Computed values

4H-SiC [P63mc], Al on Si's site next to Ge on Si's site, 4H polytype, charge 0, spin 1/2, on the hexagonal site of Si and the hexagonal site of Si, about C1 symmetry, nucleus: C with 3 Si at 1.85 to 1.87 Å and 1 Al at 2.01 Å, with the most spin by r²SCAN on HSE06 geometries (remark: probably depends on the cell's size; in a test radical the isotropic part was over 25% off the all-electron value) -> isotropic HFCC for ¹³C 17.2 MHz, dipolar ¹³C hyperfine coupling constant T (A∥ = a_iso + 2T) 13.0 MHz